Simulation summary

| Compound | Space group | Theory | Result |
|---|---|---|---|
| Ni6GeAs | #123 | DFT-r2SCAN | elastic constant C11 329 GPa; elastic constant C12 139 GPa; elastic constant C13 162 GPa; elastic constant C33 305 GPa; elastic constant C44 98.5 GPa; elastic constant C66 71.1 GPa |
| C2H7MnO8P | #14 | r²SCAN+U+rVV10 | elastic constant C46 3.3 GPa |